Computed values

With WC, we obtain for Al2ZnMgSr [I-4m2, #119] (lattice fixed to that of SrMgZnGa2) a density of states within about 0.2 eV of the Fermi level of 0.427 states/eV per atom.
With DFT-PBEsol, we obtain for VWC [P31m] (on the lattice of TiWC) a density of states within about 0.2 eV of the Fermi level of 0.578 states/eV per atom.
Calculations on Pt3Hf5 [P-4m2, #115] (+2% uniaxial strain parallel to [001]) with DFT (LDA) yield a density of states within about 0.2 eV of the Fermi level of 0.700 states/eV per atom, an energy relative to the unstrained cell of 6.882 meV/atom and a uniaxial stress, positive in tension of 6.033 GPa.
With PBEsol+SOC, we obtain for NiCoS2 [R-3m] a density of states within about 0.2 eV of the Fermi level of 0.842 states/eV per atom, a largest spin moment on one atom of 0.583 μB and a largest orbital moment on one atom, in size of 0.122 μB.
Calculations on SnNbTi2 [Ama2, #40] with DFT (r2SCAN) yield a density of states within about 0.2 eV of the Fermi level of 1.464 states/eV per atom.
With hybrid DFT (HSE06), we obtain for CuTaHf [P4/nmm, #129] a density of states within about 0.2 eV of the Fermi level of 0.649 states/eV per atom, a shear modulus (Hill average) of 63.45 GPa, a Young's modulus (Hill average) of 166.0 GPa, an elastic constant C11 of 203.6 GPa, an elastic constant C12 of 100.4 GPa and an elastic constant C13 of 118.2 GPa.
With MS2, we obtain for HfZnGa2 [P4/mmm] (on the lattice of TiZnGa2) a density of states within about 0.2 eV of the Fermi level of 0.224 states/eV per atom and a mean Fermi velocity of 9.518 10⁵ m/s.
With r2SCAN+rVV10, we obtain for NiTa3 [Pm-3n, #223] a density of states within about 0.2 eV of the Fermi level of 0.921 states/eV per atom.
Calculations on Pb2Ag2ScCa [P-3m1, #164] with DFT (r2SCAN) yield a density of states within about 0.2 eV of the Fermi level of 0.460 states/eV per atom.
With DFT (r2SCAN), we obtain for CuIr2Pt [P4/mmm, #123] (remark: doubtful) a density of states within about 0.2 eV of the Fermi level of 1.159 states/eV per atom and a mean Fermi velocity of 3.669 10⁵ m/s.
With DFT (LDA), we obtain for AlZn3Ca [I4mm, #107] (lattice fixed to that of SrZn3Al) a density of states within about 0.2 eV of the Fermi level of 0.449 states/eV per atom.
Calculations on Al3Co4Ge [P4/mmm, #123] (-3% biaxial strain in (001), no Poisson relaxation) with DFT (LDA) yield a density of states within about 0.2 eV of the Fermi level of 0.607 states/eV per atom, a spin polarisation near the Fermi level of 2.90 % and a largest spin moment on one atom of 0.342 μB.
Calculations on GaPd2Mg2 [Immm, #71] with DFT (LDA) yield a density of states within about 0.2 eV of the Fermi level of 0.355 states/eV per atom.
Calculations on BaCaN4 [C2] (-2% biaxial strain in the (001) plane) with DFT-PBEsol yield a density of states within about 0.2 eV of the Fermi level of 0.452 states/eV per atom, an energy relative to the unstrained cell of 3.424 meV/atom and a mean in-plane stress, positive in tension of -1.824 GPa.
Calculations on WVS3Se [P3m1, #156] with rVV10 yield a density of states within about 0.2 eV of the Fermi level of 0.222 states/eV per atom, a spin polarisation near the Fermi level of -56.61 %, a shear modulus (Hill average) of 30.70 GPa, a Young's modulus (Hill average) of 77.29 GPa, an elastic constant C11 of 184.8 GPa and an elastic constant C12 of 51.24 GPa.
Calculations on AlAgLaSr [F-43m, #216] (lattice fixed to that of SrLaAgSn) with AM05 yield a density of states within about 0.2 eV of the Fermi level of 0.809 states/eV per atom and a mean Fermi velocity of 3.650 10⁵ m/s.